Simulation summary

According to PET-MAD-S 1.6 (machine-learned potential), TiRuCN (space group Cm) (remark: without LO-TO splitting) has a highest phonon wavenumber at q = 0 (without LO–TO splitting) of 769 cm^-1.